{"compound": "orthorhombic Fe2WO6(131) surface", "space_group": "Pbcn, no. 60", "method": "r²SCAN+U+rVV10", "surface energy σ [J/m^2]": 1.22}
{"compound": "rhombohedral Cu2MoBr6", "space_group": "R-3, no. 148", "method": "r²SCAN+rVV10", "formation energy from the elements [eV per atom]": -0.53}
{"compound": "monoclinic NiPtGe2(011) surface", "space_group": "P21/m, no. 11", "system": "non-spin-polarized", "method": "DFT-r2SCAN", "vacuum work function [eV]": 4.79}
{"compound": "cubic Mo3Ni", "space_group": "Pm-3n, no. 223", "system": "non-spin-polarized", "method": "DFT-r2SCAN", "calculated band-gap energy [eV]": 0.00}
{"compound": "cubic Ba2ZrSnO6", "space_group": "Fm-3m, no. 225", "method": "DFT-HSE06", "formation energy from the elements [eV per atom]": -2.86}
{"compound": "trigonal Bi8SnGe7Se20", "space_group": "P3m1, no. 156", "method": "DFT (LDA)", "remark": "without spin-orbit coupling", "calculated band-gap energy [eV]": 0.00}
{"compound": "monoclinic Zr5TaC6(111) surface", "space_group": "C2/m, no. 12", "method": "the study of adsorption in HSE06 (starting from r²SCAN's structures)", "HSE06 adsorption energy of OH [eV]": -1.366}
{"compound": "cubic ZrAs", "space_group": "Fm-3m, no. 225", "system": "non-spin-polarized", "method": "r²SCAN+rVV10", "formation energy from the elements [eV per atom]": -1.29}
{"compound": "Ag2Ga2SeS3", "space_group": "C2", "method": "G0W0 with spin-orbit coupling", "calculated band-gap energy [eV]": 2.10}
{"compound": "hexagonal AcIr6Si4", "space_group": "P-6m2, no. 187", "method": "DFT-r2SCAN", "modulus of rigidity (G) [GPa]": 112, "Young's modulus of elasticity [GPa]": 291}
{"compound": "tetragonal K2CuTaO4(110) surface", "space_group": "P4/mmm, no. 123", "method": "DFT-r2SCAN", "surface energy σ [J/m^2]": 0.81}
{"compound": "NaBiTe2", "space_group": "R-3m", "method": "DFT-HSE06", "calculated band-gap energy [eV]": 1.56}
{"compound": "monoclinic Mg2Cd2TeSe3", "space_group": "C2, no. 5", "method": "DD-r²SCANH with spin-orbit coupling", "DD-r²SCANH direct–fundamental gap difference Eg,dir − Eg [eV]": 0.00}
{"compound": "orthorhombic Y2NiRh4B4(100) surface", "space_group": "Fmmm, no. 69", "method": "learned potential, on a structure that it relaxed and DFT didn't", "O adsorption energy from a machine-learned potential (geometry optimized with that potential, not DFT) [eV]": -2.20, "adsorption energy of OH predicted by a machine-learned interatomic potential on its own optimized structure, with no DFT optimization [eV]": -2.64, "MLIP-predicted ΔE_O* − ΔE_OH* on a structure relaxed with the MLIP only [eV]": 0.44}
{"compound": "Ba7SrTi8O24", "space_group": "I4mm", "system": "(100) surface", "method": "HSE06, as a correction to r²SCAN", "remark": "about 1.0 eV more on a face of like energy", "HSE06 electron affinity [eV]": 2.77, "HSE06 ionization potential of the most stable surface [eV]": 6.14}
{"compound": "tetragonal BaCu9Ge4", "space_group": "I4/mcm, no. 140", "method": "DFT-PBEsol", "formation energy from the elements [eV per atom]": -0.19}
{"compound": "covellite CuS", "space_group": "P63/mmc", "method": "DFT-r2SCAN", "total magnetic moment per atom [μ_B/atom]": 0.00}
{"compound": "cubic Zr4Rh2N", "space_group": "Fd-3m, no. 227", "method": "DFT-r2SCAN", "calculated density [g/cc]": 8.16, "energy relative to the most stable decomposition products [meV atom⁻¹]": -4, "atomisation energy per atom [eV per atom]": 6.60, "density of states at the Fermi energy [per eV per atom]": 0.88}
{"compound": "SrBe3O4", "space_group": "P-62c", "method": "DFT-HSE06", "calculated Eg^dir [eV]": 5.72}
{"compound": "monoclinic Rb2B2Se7", "space_group": "C2/c, no. 15", "method": "DFT-r2SCAN", "formation energy from the elements [eV per atom]": -0.62}
{"compound": "zinc-blende ZnSe", "space_group": "F-43m", "method": "r²SCAN+rVV10", "formation energy from the elements [eV per atom]": -0.83, "experiment": "formation enthalpy = -0.845 eV/atom (298 K)"}
{"compound": "tetragonal MgHgZn2Se4", "space_group": "I-42m, no. 121", "system": "interstitial He atom", "method": "r²SCAN+rVV10", "single-atom helium binding energy in the host [eV]": -0.52, "effective volume of one added helium atom [Å^3]": 3.7, "ΔM_tot of the cell on adding one He atom [μB]": 0.00}
{"compound": "NiCu2", "space_group": "P-3m1", "method": "DFT-r2SCAN", "minimum site-exchange energy of two unlike atoms [eV]": 0.12}
{"compound": "Sc3Fe2Si3", "space_group": "Cmcm", "system": "no spin", "method": "DFT-r2SCAN", "cell volume per atom [Å^3/atom]": 15.6}
{"compound": "cubic RuO4", "space_group": "P-43n, no. 218", "method": "DFT-r2SCAN", "calculated density [g/cc]": 3.51, "energy relative to the most stable decomposition products [meV atom⁻¹]": 55, "atomisation energy per atom [eV per atom]": 4.21, "experiment": "RuO4 (monoclinic, C2/c): density = 3.29 g/cm³ (298 K)"}
{"compound": "Rb4MgF6", "space_group": "R-3c", "system": "(01-12) surface", "method": "r²SCAN+rVV10", "surface energy σ [J/m^2]": 0.52}
{"compound": "monoclinic Zr2S3", "space_group": "C2/m, no. 12", "system": "neutral S-site vacancy, S-rich conditions", "method": "DFT-r2SCAN", "formation energy E_f [eV]": 4.02}
{"compound": "rhombohedral Ni3Si4", "space_group": "R-3m, no. 166", "system": "Ni self-interstitial", "method": "DFT-r2SCAN", "single-atom nickel binding energy in the host [eV]": 0.85, "effective volume of one added nickel atom [Å^3]": 8.0, "ΔM_tot of the cell on adding one Ni atom [μB]": 0.00}
{"compound": "monoclinic AuBr3", "space_group": "P21/c, no. 14", "method": "DFT-HSE06", "calculated Eg^dir [eV]": 1.80, "calculated band gap with SOC [eV]": 1.56}
{"compound": "RbCa2Ta3O10", "space_group": "P4/mmm", "method": "DFT-r2SCAN", "calculated density [g/cc]": 6.27, "energy relative to the most stable decomposition products [meV atom⁻¹]": 38, "atomisation energy per atom [eV per atom]": 6.72}
{"compound": "triclinic K2SnSe3", "space_group": "P-1, no. 2", "system": "neutral Se-site vacancy, Se-rich conditions", "method": "r²SCAN+rVV10", "formation energy E_f [eV]": 1.28}
{"compound": "Ruddlesden-Popper Sr3Fe2O6", "method": "r²SCAN+U", "minimum site-exchange energy of two unlike atoms [eV]": 3.99}